| Compound | Symmetry | Method | Result |
|---|---|---|---|
| Ta2Se3S | P-6m2 | r2SCAN+rVV10 | avg. Bader vol. (Ta) 13.6 Å^3; avg. Bader vol. (Se) 26.2 Å^3; avg. Bader vol. (S) 24.4 Å^3 |
| Zr₂TaGa₂ | P4/mbm, #127 | DFT (r2SCAN) | avg. Bader vol. (Zr) 15.2 Å^3; avg. Bader vol. (Ta) 22.5 Å^3; avg. Bader vol. (Ga) 20.2 Å^3 |